Computed values

At the r2SCAN meta-GGA level, Ba2WO5 (space group Pnma, #62) (+1.5% shear, axes [001] and [100]) (remark: doubtful) shows a mean electron mass of 1.29 electron masses.

According to rVV10, C16H2Br2F10N4 (space group P-1, #2) (at 4 GPa) (remark: doubtful) has a mean electron mass of 3.63 electron masses.

At the r2SCAN meta-GGA level, In2Al3As3Sb2 (space group Imm2, #44) (+1.5% (001) biaxial strain, out-of-plane dimension fixed) shows a mean electron mass of 0.07 electron masses.

At the SOGGA11 level, TiSOCl6 (space group P-1) (remark: doubtful) shows a mean electron mass of 3.52 electron masses.

According to r2SCAN+rVV10, C3H3N7S3 (space group P-1, #2) (remark: doubtful) has a mean electron mass of 1.33 electron masses.

According to r2SCAN+D3(BJ), GeH3BCl5NSi (space group P21/m) has a mean electron mass of 2.45 electron masses.

At the MS2 level, C4H3Cl2NS (space group P21/c) shows a mean electron mass of 1.98 electron masses.

According to r2SCAN meta-GGA, SrTa2V2O11 (space group Cm, #8) has a mean electron mass of 1.04 electron masses.

At the rev-vdW-DF2 level, HgTeSe2 (space group C2/m, #12) (remark: doubtful) shows a mean electron mass of 0.31 electron masses.

According to rSCAN, Cs2YScSe4 (space group P-3m1, #164) (lattice fixed to that of Cs2YScS4) has a mean electron mass of 0.49 electron masses.

At the DFT (PBEsol) level, Ta2O5 (space group Pmma, #51) shows a mean electron mass of 0.54 electron masses.

According to rVV10, C48H20Cl4 (space group P-1, #2) has a mean electron mass of 6.16 electron masses.

At the rVV10 level, CaTiN2 (space group P3m1, #156) (remark: doubtful) shows a mean electron mass of 2.34 electron masses.

At the rev-vdW-DF2 level, AgC6F5 (space group Cmcm, #63) (+3.38% shear, axes [001] and [100]) shows a mean electron mass of 1.45 electron masses.

At the SG4 level, palmierite-type Ba3Nb2O8 (space group R-3m, #166) shows a mean electron mass of 0.44 electron masses.

At the rev-vdW-DF2 level, cyclododecasulfur (S) (under biaxial strain of -1.5% in the (001) plane) shows a mean electron mass of 0.57 electron masses.